DFT results

Formula & Space group & Case & Functional & Remark & Result \\
\hline
Mo$_{6}$TaTi & P4/mmm & uniaxial strain ε = +2% along [100] & SevenNet-l3i5 (machine-learned potential) & - & E$_{strained}$ − E$_{unstrained}$ 2.492 meV per atom; uniaxial stress (+ tensile, − compressive) 2.450 GPa \\
Cs$_{4}$SeS$_{4}$ & P$\bar{4}$3m & biaxially strained by +3% in the (111) plane & PET-MAD-S 1.6 (machine-learned potential) & - & E$_{strained}$ − E$_{unstrained}$ 4.585 meV per atom; average in-plane stress (tensile positive) 0.646 GPa \\
ordered Ge$_{0.5}$Si$_{0.5}$O$_{2}$ & P2$_{1}$/c & uniaxial strain ε = -1% along [001] & PET-OMAD-S+D3(BJ) (machine-learned potential) & - & E$_{strained}$ − E$_{unstrained}$ 0.870 meV per atom; uniaxial stress (+ tensile, − compressive) -3.306 GPa \\
TiZrPbSrO$_{6}$ & Pmm2 & uniaxial strain ε = +3% along [001] & PET-MAD-S 1.6 (machine-learned potential) & - & E$_{strained}$ − E$_{unstrained}$ 3.411 meV per atom; uniaxial stress (+ tensile, − compressive) 2.306 GPa \\
cubic K$_{2}$SiF$_{6}$ & - & biaxially strained by +1% in the (001) plane & r2SCAN & - & E$_{strained}$ − E$_{unstrained}$ 0.363 meV per atom; average in-plane stress (tensile positive) 0.389 GPa \\
ordered Cd$_{0.6}$Hg$_{0.4}$Se & I$\bar{4}$m2 & biaxially strained by -3.6% in the (110) plane & Stillinger-Weber (force field) & - & E$_{strained}$ − E$_{unstrained}$ 19.55 meV per atom; average in-plane stress (tensile positive) -3.225 GPa \\
magnesiochromite (Cr$_{2}$MgO$_{4}$) & - & uniaxial strain ε = -1.6% along [111] & rigid-ion Morse (force field) & not the ground state & E$_{strained}$ − E$_{unstrained}$ 1.982 meV per atom; uniaxial stress (+ tensile, − compressive) -3.712 GPa \\
AlInPSb & Pmm2 & shear strain of +4.5% between the [010] and [100] directions & PBE & - & E$_{strained}$ − E$_{unstrained}$ 3.625 meV per atom; tangential stress 0.927 GPa \\
TaNbP2 & Imm2 & +1% biaxial strain in the (010) plane & LDA & - & E$_{strained}$ − E$_{unstrained}$ 3.159 meV per atom; average in-plane stress (tensile positive) 3.272 GPa \\
rhombohedral Sb & R$\bar{3}$m & biaxially strained by -1% in the (0001) plane & PBEsol & - & E$_{strained}$ − E$_{unstrained}$ 2.021 meV per atom; average in-plane stress (tensile positive) -0.965 GPa \\
W3MoFe8 & P3m1 & -1% biaxial strain in the (10-10) plane & SevenNet-0 (machine-learned potential) & - & E$_{strained}$ − E$_{unstrained}$ 3.070 meV per atom; average in-plane stress (tensile positive) -4.139 GPa \\
ordered NbAs$_{0.25}$P$_{0.75}$ & C2 & shear strain of +1.5% between the [001] and [010] directions & LDA & - & E$_{strained}$ − E$_{unstrained}$ 1.231 meV per atom; tangential stress 1.688 GPa \\